| compound | space group | functional | result |
|---|---|---|---|
| Ag2AlCuTe4 | I-4, tetragonal | r2SCAN+rVV10 | Ag 4d partial density of states at the Fermi level per eV per Ag atom 0.31; Cu 3d partial density of states at the Fermi level per eV per Cu atom 0.63; Al 3p partial density of states at the Fermi level per eV per Al atom 0.075; Te 5s partial density of states at the Fermi level per eV per Te atom 0.010; Te 5p partial density of states at the Fermi level per eV per Te atom 1.13 |
| Ga6Mn6Zr | Imm2, orthorhombic | DFT-r2SCAN | Zr 4d partial density of states at the Fermi level per eV per Zr atom 0.64; Mn 3d partial density of states at the Fermi level per eV per Mn atom 0.49; Ga 4s partial density of states at the Fermi level per eV per Ga atom 0.030; Ga 4p partial density of states at the Fermi level per eV per Ga atom 0.20 |
| CoGa5Sr | P4/mmm, tetragonal | DFT-r2SCAN | Sr 4d partial density of states at the Fermi level per eV per Sr atom 0.34; Co 3d partial density of states at the Fermi level per eV per Co atom 0.66; Ga 4s partial density of states at the Fermi level per eV per Ga atom 0.034; Ga 4p partial density of states at the Fermi level per eV per Ga atom 0.22 |
| LiHo4Ge4 | Pnma | DFT-r2SCAN | Ho 5d partial density of states at the Fermi level per eV per Ho atom 0.61; Ge 4s partial density of states at the Fermi level per eV per Ge atom 0.009; Ge 4p partial density of states at the Fermi level per eV per Ge atom 0.16 |
| PtSbTe | Pmn2_1, orthorhombic | r2SCAN+rVV10 | Pt 5d partial density of states at the Fermi level per eV per Pt atom 0.48; Sb 5s partial density of states at the Fermi level per eV per Sb atom 0.14; Sb 5p partial density of states at the Fermi level per eV per Sb atom 0.35; Te 5s partial density of states at the Fermi level per eV per Te atom 0.063; Te 5p partial density of states at the Fermi level per eV per Te atom 0.45 |
| C3Ga2Ta5 | R-3m, rhombohedral | DFT-r2SCAN | Ta 5d partial density of states at the Fermi level per eV per Ta atom 0.35; Ga 4s partial density of states at the Fermi level per eV per Ga atom 0.003; Ga 4p partial density of states at the Fermi level per eV per Ga atom 0.059; C 2p partial density of states at the Fermi level per eV per C atom 0.032 |
| Ti2FePt2CuAl2 | P-4m2 | DFT-r2SCAN | Ti 3d partial density of states at the Fermi level per eV per Ti atom 0.78; Fe 3d partial density of states at the Fermi level per eV per Fe atom 0.85; Pt 5d partial density of states at the Fermi level per eV per Pt atom 0.23; Cu 3d partial density of states at the Fermi level per eV per Cu atom 0.14; Al 3p partial density of states at the Fermi level per eV per Al atom 0.21 |
| Ca2NiRh | R3m | r2SCAN+rVV10 | Ca 3d partial density of states at the Fermi level per eV per Ca atom 0.28; Ni 3d partial density of states at the Fermi level per eV per Ni atom 1.46; Rh 4d partial density of states at the Fermi level per eV per Rh atom 1.13 |
| AlNi8Si2 | Immm, orthorhombic | DFT-r2SCAN | Ni 3d partial density of states at the Fermi level per eV per Ni atom 0.49; Al 3p partial density of states at the Fermi level per eV per Al atom 0.19; Si 3p partial density of states at the Fermi level per eV per Si atom 0.21 |
| AgAuRhSc | Pmmm, orthorhombic | DFT-r2SCAN | Sc 3d partial density of states at the Fermi level per eV per Sc atom 0.11; Rh 4d partial density of states at the Fermi level per eV per Rh atom 0.050; Ag 4d partial density of states at the Fermi level per eV per Ag atom 0.026; Au 5d partial density of states at the Fermi level per eV per Au atom 0.021 |
| FeRhRuSi | F-43m, cubic | DFT-r2SCAN | Fe 3d partial density of states at the Fermi level per eV per Fe atom 1.11; Ru 4d partial density of states at the Fermi level per eV per Ru atom 0.24; Rh 4d partial density of states at the Fermi level per eV per Rh atom 0.47; Si 3p partial density of states at the Fermi level per eV per Si atom 0.14 |
| Pt2ScSrTi | I-4m2, tetragonal | DFT-r2SCAN | Sr 4d partial density of states at the Fermi level per eV per Sr atom 0.43; Sc 3d partial density of states at the Fermi level per eV per Sc atom 0.64; Ti 3d partial density of states at the Fermi level per eV per Ti atom 1.36; Pt 5d partial density of states at the Fermi level per eV per Pt atom 0.10 |
| AlLu2Si2 | Immm, orthorhombic | DFT-r2SCAN | Lu 5d partial density of states at the Fermi level per eV per Lu atom 0.68; Lu 4f partial density of states at the Fermi level per eV per Lu atom 0.004; Al 3p partial density of states at the Fermi level per eV per Al atom 0.15; Si 3p partial density of states at the Fermi level per eV per Si atom 0.20 |
| Al3In2La3Rh | P-62m, hexagonal | DFT-r2SCAN | La 5d partial density of states at the Fermi level per eV per La atom 0.67; La 4f partial density of states at the Fermi level per eV per La atom 0.059; Rh 4d partial density of states at the Fermi level per eV per Rh atom 0.39; In 5s partial density of states at the Fermi level per eV per In atom 0.012; In 5p partial density of states at the Fermi level per eV per In atom 0.41; Al 3p partial density of states at the Fermi level per eV per Al atom 0.48 |
| Ca2Pd2Zn3 | C2/m, monoclinic | DFT-r2SCAN | Ca 3d partial density of states at the Fermi level per eV per Ca atom 0.44; Pd 4d partial density of states at the Fermi level per eV per Pd atom 0.13; Zn 3d partial density of states at the Fermi level per eV per Zn atom 0.007 |
| Bi3Pd12Pt | P4/mmm, tetragonal | DFT-r2SCAN | Pd 4d partial density of states at the Fermi level per eV per Pd atom 0.28; Pt 5d partial density of states at the Fermi level per eV per Pt atom 0.96; Bi 6s partial density of states at the Fermi level per eV per Bi atom 0.026; Bi 6p partial density of states at the Fermi level per eV per Bi atom 0.24 |
| Sn4Ti3Zr2 | P2_1/c, monoclinic | DFT-r2SCAN | Zr 4d partial density of states at the Fermi level per eV per Zr atom 0.82; Ti 3d partial density of states at the Fermi level per eV per Ti atom 1.30; Sn 5s partial density of states at the Fermi level per eV per Sn atom 0.008; Sn 5p partial density of states at the Fermi level per eV per Sn atom 0.10 |
| GeNi7P2 | I4/mmm, tetragonal | DFT-r2SCAN | Ni 3d partial density of states at the Fermi level per eV per Ni atom 0.57; Ge 4s partial density of states at the Fermi level per eV per Ge atom 0.049; Ge 4p partial density of states at the Fermi level per eV per Ge atom 0.28; P 3p partial density of states at the Fermi level per eV per P atom 0.33 |
| YbCmO4 | R-3m | DFT-r2SCAN | Yb 5d partial density of states at the Fermi level per eV per Yb atom 0.054; Yb 4f partial density of states at the Fermi level per eV per Yb atom 0.49; Fermi-level density of states projected onto Cm 6d orbitals (eV⁻¹ per Cm atom) 0.029; Fermi-level density of states projected onto Cm 5f orbitals (eV⁻¹ per Cm atom) 1.04; O 2p partial density of states at the Fermi level per eV per O atom 0.60 |
| Au2Cu6Ge | P2/m, monoclinic | DFT-r2SCAN | Cu 3d partial density of states at the Fermi level per eV per Cu atom 0.11; Au 5d partial density of states at the Fermi level per eV per Au atom 0.079; Ge 4s partial density of states at the Fermi level per eV per Ge atom 0.073; Ge 4p partial density of states at the Fermi level per eV per Ge atom 0.50 |
| La2TaIr3 | R-3m | DFT-r2SCAN | La 5d partial density of states at the Fermi level per eV per La atom 0.40; La 4f partial density of states at the Fermi level per eV per La atom 0.082; Ta 5d partial density of states at the Fermi level per eV per Ta atom 0.93; Ir 5d partial density of states at the Fermi level per eV per Ir atom 0.28 |
| Al2La6Sn | Immm, orthorhombic | DFT-r2SCAN | La 5d partial density of states at the Fermi level per eV per La atom 0.97; La 4f partial density of states at the Fermi level per eV per La atom 0.085; Al 3p partial density of states at the Fermi level per eV per Al atom 0.41; Sn 5s partial density of states at the Fermi level per eV per Sn atom 0.020; Sn 5p partial density of states at the Fermi level per eV per Sn atom 0.23 |
| La2Pt4AsP3 | P-4m2 | DFT-r2SCAN | La 5d partial density of states at the Fermi level per eV per La atom 0.21; La 4f partial density of states at the Fermi level per eV per La atom 0.061; Pt 5d partial density of states at the Fermi level per eV per Pt atom 0.21; As 4s partial density of states at the Fermi level per eV per As atom 0.017; As 4p partial density of states at the Fermi level per eV per As atom 0.16; P 3p partial density of states at the Fermi level per eV per P atom 0.22 |
| Y3Mg3IrCuAu | P-6 | DFT-r2SCAN | Y 4d partial density of states at the Fermi level per eV per Y atom 1.42; Ir 5d partial density of states at the Fermi level per eV per Ir atom 0.37; Cu 3d partial density of states at the Fermi level per eV per Cu atom 0.096; Au 5d partial density of states at the Fermi level per eV per Au atom 0.077 |